1. SnHgS2 (space group P-1): HSEsol density of states N(E) averaged over approximately EF ± 0.2 eV 0.265 states/eV per atom